DFT results

methylated amorphous SiO2 (a model of SiOCH), with 2.8 Si-CH3 and 1.4 OH per nm², carrying the product of O-H* + Mo(cht)(CO)3 → O-Mo(CO)3(cht·H)*, H2 adsorbed, 1.45 nm² cell, gas at 10 Pa by transition-state theory on rev-vdW-DF2//r²SCAN+rVV10 (remark: not checked against measurements; one patch of a glass that a learned potential made; the precursor's own reaction is doubtful; the slab may have a lower form) → log10 of the equilibrium site occupancy (fraction of sites) by the intact molecule at 250 °C, neglecting reactions -7.8
bare TiN(100) surface, reaction Ru(EtCp)(NC4H4) → C11H12NRu* + H* (by C-H scission, on the surface's metal atoms; Ru(EtCp)(NC4H4) = (ethylcyclopentadienyl)(pyrrolyl)ruthenium) at a full inhibitor layer of bis(dimethylamino)dimethylsilane (bound by SiMe2(NMe2)2 → SiC4H12N* + C2H6N*; 1.1 per nm²), in-plane cell area 1.78 nm² by r²SCAN+rVV10 (remark: an unconfirmed saddle) → C–H distance of the forming or breaking bond in the activated complex 1.75 Å, H–Ti distance of the forming or breaking bond in the activated complex 1.83 Å, C–Ti distance of the forming or breaking bond in the activated complex 2.15 Å
bare tungsten(110), reaction [C4H9S]* + W(CO)6 → [C4H9S]W(CO)5* + CO at a full inhibitor layer of butanethiol (bound by BuSH → C4H9S* + ½ H2; 6.1 per nm²), less one molecule per cell,, 1.48 nm² slab cell, gas phase at 10 Pa by transition-state theory on rev-vdW-DF2//r²SCAN+rVV10 (remark: not checked against measurements; from a constrained structure, not a true saddle; the reference layer relaxed to a lower form; the top may be a constrained point on the way into the layer; with estimated vibrations) → Arrhenius activation energy for reaction from the adsorbed state (250 °C) 2.06 eV, decadic logarithm of the rate coefficient in s⁻¹ for reaction out of the adsorbed state at 250 °C -10.7, log10 γ (γ = reaction probability per collision) at 250 °C -24.0
bare molybdenum(110), reaction ZnEt2 → C4H9Zn* + H* (by C-H scission; ZnEt2 = diethylzinc) at a full inhibitor layer of butanethiol (bound by BuSH → C4H9S* + ½ H2; 5.9 per nm²), less one molecule per cell,, in-plane cell area 1.54 nm² by optB88-vdW//r²SCAN+rVV10 (remark: not checked against measurements; other bonds change too; the top may be a constrained point on the way into the layer) → transition-state energy relative to the separated reactants -0.22 eV, increase in TS energy caused by the inhibitor, relative to the uninhibited surface, each at its best site 1.18 eV
a-MoO₃ with 4.1 OH/nm² (Mo native oxide model), MoO2Cl2 adsorbed on a full inhibitor layer of acetic acid (bound by AcOH + OH* → C2H3O2* + H2O; 4.1 per nm²), in-plane cell area 1.46 nm² by transition-state theory on optB88-vdW//r²SCAN+rVV10 (remark: not checked against measurements; a structure isn't fully relaxed; one patch of a glass that a learned potential made; the reference layer relaxed to a lower form; with estimated vibrations) → Arrhenius activation energy for molecular desorption (400 °C) 0.77 eV, log10(k_des/s⁻¹) for molecular desorption at 250 °C 10.7, log10(k_des/s⁻¹) for molecular desorption at 400 °C 12.3
bare Ru(0001), reaction Ru(tmm)(CO)3 → C7H5O3Ru* + H* (by C-H scission; Ru(tmm)(CO)3 = tricarbonyl(trimethylenemethane)ruthenium) at a full inhibitor layer of acetone (bound by acetone → C3H5O* + ½ H2; 4.4 per nm²), 1.57 nm² cell by optB88-vdW//r²SCAN+rVV10 (remark: not checked against measurements; an unconfirmed saddle; the inhibitors move aside, over an unknown barrier) → transition-state energy relative to the separated reactants 0.65 eV, activation energy from the adsorbed state 1.50 eV, increase in TS energy caused by the inhibitor, relative to the uninhibited surface, each at its best site 3.38 eV
hydroxylated wurtzite ZnO(0001), with 5.6 bridging OH per nm², reaction O-H* + Ru(dmbd)(CO)3 → O-Ru(CO)3(dmbd·H)* (Ru(dmbd)(CO)3 = tricarbonyl(2,3-dimethylbutadiene)ruthenium), 1.08 nm² cell by rev-vdW-DF2//r²SCAN+rVV10 (remark: r2SCAN+rVV10 missed its lab check on barriers; a lower path may exist; the polar slab has an unscreened field) → transition-state energy relative to the separated reactants 1.07 eV
OH-terminated amorphous HfO₂ (6.7 OH nm⁻²), full inhibitor layer of benzoic acid (bound by PhCOOH + OH* → C7H5O2* + H2O), supercell area 1.19 nm², surface density 5.0 molecules per nm² by r²SCAN+rVV10 (remark: one patch of a glass that a learned potential made) → diameter of the largest gap after removing the most weakly bound molecule 1.9 Å, fractional coverage based on van der Waals radii 0.98, largest pinhole diameter 0.9 Å, mean molecular height above the surface, measured to the topmost atom 5.6 Å